gas-phase reaction Se(iPr)2 → Se(iPr) + iPr / PBE0-D3(BJ) / BDE at 298 K: 253.9 kJ mol⁻¹ / molar reaction entropy Δ_rS_m at 298 K and 1 bar: 204 J/(mol K)
MgO in Fm-3m, Ti on Mg's site / DD-RSH-CAM (remark: less sure for a partly filled d or f shell; the host's gap may be too wide; this method missed its lab check) / (+2/+1) double donor level above the valence band: 4.04 eV / (+2/+1) double donor level below the conduction band: 4.49 eV / (+1/0) donor level above the valence band: 6.23 eV / (+1/0) donor level below the conduction band: 2.29 eV
gas-phase dissociative ionization e⁻ + InMe(NCO) → In(NCO) + CH3⁺ + 2 e⁻ / r²SCAN-D4//ωB97X-D3(BJ) (remark: not checked against measurements) / thermodynamic threshold energy at 0 K: 10.78 eV
MoO2Cl2 on 4H-polytype SiC(0001) whose top Si atoms each carry one H, coverage 1.02 per nm², intact / HSE06-D3//r²SCAN+rVV10 (remark: not checked against measurements) / adsorbate binding energy Eb (more negative = stronger binding): -0.50 eV
near-interfacial V_N (O added) in Si3N4/Si(001), 0.1 Å into the Si from interface 1 / HSE (remark: one site in one model) / net magnetic moment (spin only) in charge state -1: 0.00 μB / d(O–Si), shortest bond of the O atom, q = -1: 1.626 Å / IAO partial charge on O (charge state -1): -0.92 e
W(110)/amorphous Al2O3/W(110) with an excess of 6.2 O atoms nm⁻², model's only W atom bonded to eight W and three O in the electrode in a stack / PBEsol on r²SCAN geometries (remark: atoms' shifts narrowly missed their lab check; one small model of the interface; the stack has a lower, rebuilt form) / W 4f binding-energy shift in the initial-state approximation with respect to the mean peak position in the electrode interior: 0.67 eV
Ag substituting for Si at the (110) twin boundary in MnP-type NiSi, one solute atom per 0.68 nm² / RPBE (remark: not checked against measurements; the fracture surfaces are metastable) / Rice-Wang embrittlement energy per solute atom, signed negative for embrittlers and positive for cohesion enhancers, solute not redistributed after cleavage: -0.57 eV
homogeneous gas-phase silylation step SnCl2 + SiH4 → Sn(SiH3)Cl + HCl / ωB97X-D3(BJ) / S(TS) − S(separated reactants) at 298 K and 1 bar on the singlet spin surface: -126.7 J/(mol K) / ΔZPVE from the separated reactants to the singlet TS: -4.6 kJ mol⁻¹
the reaction Ni(tmeda)(CH3)Cl* + H* → Ni(tmeda)Cl* + CH4* on Al/Ni-terminated NiAl(110), tmeda: tetramethylethylenediamine / harmonic transition-state theory on RPBE//rev-vdW-DF2 / lg(k_rev/s⁻¹) at 300 °C, site-normalised, unit coverages: -2.5
Cl_O in a stack of (010)-oriented m-HfO2 between (110)-oriented W electrodes, 1.9 Å from the electrode's outer plane at interface 1, at a site bonded to 1 Hf + 2 W, 9.4×10¹³ per cm² / HSE (remark: one site in one model; includes another atom's leaving its site) / number of electrons the electrode gains from the defect, from Bader analysis: 0.30 / qB(Cl), the net Bader charge: -0.79 e
Rh(acac)(CO)2 adsorbed on Rh(111) precovered with 10.2 O per nm², 1.57 nm² cell, acac: acetylacetonate / rev-vdW-DF2 (remark: this method missed its lab check on clean surfaces) / adsorption energy ΔE_ads (exothermic negative): -1.09 eV
Ga-Zn-O in the amorphous phase (Ga:Zn at. ratio 1:1), O atom (bonded to 1 Ga and 2 Zn; 3.96 Å from the defect) at interstitial H (charge +1; as a hydroxyl; nearest metals Ga at 2.2 Å, Zn at 2.4 Å, Zn at 2.5 Å, Zn at 2.6 Å and Ga at 2.7 Å) / LAK on r²SCAN geometries (remark: such values missed their lab check; a learned potential made the glass) / C_Q (e²qQ/h) of ¹⁷O: 4.08 MHz
polar orthorhombic (Pca21) ZrO2 with Ti on 6.25% of the cation sites, (111) film at 0% biaxial strain, one quasi-random Zr30Ti2O64 cell / r²SCAN+rVV10 / volume per cation: 33.59 Å3 / mean anion polar displacement (fluorite reference): 0.280 Å / half the trace of the in-plane stress tensor (tensile positive): -0.3 GPa
indium monoantimonide, interstitial phosphorus atom (P_i) / DD-RSH-CAM + a hydrogenic model with r²SCAN's band mass (remark: an unsure finite-size correction; a lower state may be missing; spin-orbit coupling matters here, and is left out; this method missed its lab check) / (+1/0) donor level above the valence band: 0.44 eV / (+1/0) donor level below the conduction band: 0.00 eV
amorphous InGaZnO4 with a low mass density of 5.24 g cm⁻³, O atom (bonded to 1 In, 1 Ga and 2 Zn at 1.94 to 2.16 Å), defect-free, quenched sample 1 / r²SCAN (remark: such values missed their lab check; a learned potential made the glass; the sign means little, as η is near 1) / C_Q (e²qQ/h) of ¹⁷O: 2.80 MHz / EFG asymmetry parameter η: 0.95
dissociation of adsorbed CH3CH2C into adsorbed CH3CHC and H on Mo/Si-terminated tetragonal MoSi2(110) / RPBE//rev-vdW-DF2 / intrinsic activation energy of the surface step, from the adsorbed reactant: 0.73 eV